Computed values

According to optB88-vdW//rev-vdW-DF2, the H-transfer step from adsorbed CHCCCH to the Ru(101̄5) surface, CHCCCH* → CHCCC* + H* (remark: the same calculation in rev-vdW-DF2 missed its lab check) has an activation energy from the adsorbed reactant of 0.86 eV and a saddle-point energy with respect to the gaseous reactant of -3.78 eV.

According to rev-vdW-DF2, the reaction PhEt* → cyclo[C(CHCH3)CHCHCHCHCH]* + H* on Mo(111) (PhEt: ethylbenzene) (remark: this method missed its lab check) has an activation energy from the adsorbed reactant of 0.26 eV and a saddle-point energy with respect to the gaseous reactant of -1.78 eV.